DFT-r2SCAN gives an O atom (bonded to 1 In and 3 Ga; 3.09 Å from the defect) at interstitial H (charge -1; as H on metal; nearest metals Ga at 1.6 Å, Zn at 1.8 Å, Zn at 2.9 Å, Ga at 3.1 Å and Zn at 3.5 Å) in amorphous InGaZnO₄ (a-InGaZnO₄) (remark: such values missed their lab check; a learned potential made the glass; usually not the lowest form at this charge; includes a lasting rearrangement of the glass; the sign means little, as η is near 1) a quadrupole coupling C_Q of ¹⁷O of -2.63 MHz and a field-gradient asymmetry η of 0.94.